Computed values

Crystal; Space group; Case; Functional; Remark; Result
RuAl; Pm-3m; suspended 0.96 nm diameter [111]-oriented nanowire, 28 atoms/cell, cell formula Al14Ru14; r²SCAN; "magnetic here, unlike the bulk, perhaps spuriously; functionals differ widely on its moments"; Fermi-level DOS per atom 0.712 states/(eV atom)
Ta; Im-3m; unsupported (110) film with a thickness of 1.17 nm, made, 5 layers of atoms, upper face decorated with ordered chlorine adatoms at an areal density of 6.5 nm⁻²; RPBE on rescaled r2SCAN geometries; -; DOS(EF) normalised by the number of atoms in the conductor 1.28 states/(eV atom)
Ir; Fm-3m; free-standing 3.08 nm thick (100) film, 16 atomic layers; PBEsol on rescaled r2SCAN geometries; -; Fermi-level DOS per atom 0.926 states/(eV atom)
Cu; Fm-3m; unsupported (100) film with a thickness of 1.43 nm, made, 8 ML thick; r²SCAN; -; Fermi-level DOS per atom 0.286 states/(eV atom)
IrAl; Pm-3m; antisite disorder, long-range order parameter 0.00, where 1 is ordered and 0 random; LDA on PBEsol geometries; "the lattice partly rebuilt itself on relaxing; a cell changed shape, which a film might not allow"; "Fermi-level DOS per atom 0.46 states/(eV atom); energy per atom relative to the perfect crystal 0.436 eV atom⁻¹"
Ru; P63/mmc; free-standing 0.7 nm thick (10-10) film, 6 atomic layers, both faces Ru-terminated and cut 0.78 Å above the next layer, with 8.7 F atoms/nm² adsorbed in an ordered layer on the top face; RPBE on rescaled r2SCAN geometries; functionals differ widely on its moments; DOS(EF) normalised by the number of atoms in the conductor 1.35 states/(eV atom)
CuAl2; I4/mcm; unsupported (101) film with a thickness of 1.12 nm, made, 18 atomic layers, Al termination top and bottom, bulk-truncated d12(Al–Cu) = 0.34 Å; r²SCAN; partly reconstructed from the ideal cut; Fermi-level DOS per atom 0.313 states/(eV atom)
CoSi2; Fm-3m; randomly placed B atoms on Si sites, 5.8 per 100 lattice sites, or 9% of the Si sites; GGA-PBEsol; many defects may have changed form on relaxing; Fermi-level DOS per atom 0.32 states/(eV atom)
CoSi; P213; unsupported (100) film with a thickness of 1.1 nm, made, 20 atomic layers thick, Co/Si termination on both sides, each cut 0.87 Å above the adjacent Co/Si layer, ordered O adsorption on the top side at a coverage of 5.2 atoms/nm²; PBEsol on rescaled r2SCAN geometries; -; DOS(EF) normalised by the number of atoms in the conductor 0.652 states/(eV atom)
Al; Fm-3m; suspended 1 nm diameter [110]-oriented nanowire, 14 atoms per period; r²SCAN; -; Fermi-level DOS per atom 0.625 states/(eV atom)
Ag; Fm-3m; suspended 1.51 nm diameter [110]-oriented nanowire, 30 atoms per period; PBEsol on rescaled r2SCAN geometries; -; Fermi-level DOS per atom 0.305 states/(eV atom)
NiSi2; Fm-3m; vacancies created by randomly removing Ni atoms, concentration 17% on the nickel sublattice, 5.8 per 100 sites overall; GGA-PBEsol; -; Fermi-level DOS per atom 0.31 states/(eV atom)
Pt; Fm-3m; suspended 0.93 nm diameter [111]-oriented nanowire, 31 atoms per period; GGA-PBEsol; -; Fermi-level DOS per atom 2.62 states/(eV atom)
PtAl; P213; suspended 0.48 nm diameter [100]-oriented nanowire, 6 atoms/cell, cell formula Al3Pt3; PBEsol on rescaled r2SCAN geometries; partly reconstructed from the ideal cut; Fermi-level DOS per atom 0.374 states/(eV atom)